Calculated properties

With r2SCAN, we obtain for CsPbO(CO₃) (#1) a formation enthalpy of -1.50 eV atom⁻¹. Calculations on CoMoBr₃Cl₂ (#2) with r²SCAN+rVV10 yield a formation enthalpy of -0.85 eV atom⁻¹. Calculations on CdBrF (Pnma) with HSEsol yield a formation enthalpy of -1.62 eV atom⁻¹. Calculations on BiAuSe₂ (#166) with r²SCAN+rVV10 yield a formation enthalpy of -0.14 eV atom⁻¹.